First-principles data

Formula & Symmetry & Case & Functional & Remark & Maximum spin magnetic moment on a single atom [Bohr magnetons] \\
\hline
K₂VBr₆ & #12 & (110) slab, 11.7 Å film & HSE06 hybrid DFT & - & 1.065 \\
UAu₂Al₂ & #67 & (110) slab, 4.3 Å film & HSE03 & not the ground state; doubtful: differences from other cells or methods may come from unequal k-meshes, smearings or other settings & 2.727 \\
MnNiF6 & R-3 & (11-20) surface, 4.9 Å film & LDA+U & - & 3.675 \\
Mg₆Ti₁₁BiO₃₀ & #1 & - & r2SCAN meta-GGA & - & 0.158 \\